First-principles data

When NiCuAl₂ (Imm2, No. 44) ((001) plane strained biaxially by +3%, remaining dimensions unchanged) is calculated with MS-B86bl, the density of states within about 0.2 eV of the Fermi energy is 0.397 states/eV per atom and the ⟨v_F⟩ is 6.548 10⁵ m/s. We ran DFT-HSE06 on PuRh3 (Pm-3m) (remark: doubtful: the cells may be in different spin or electronic states, so their differences needn't come from the stated change) and found that its density of states within about 0.2 eV of the Fermi energy is 1.656 states/eV per atom and its ⟨v_F⟩ is 2.567 10⁵ m/s.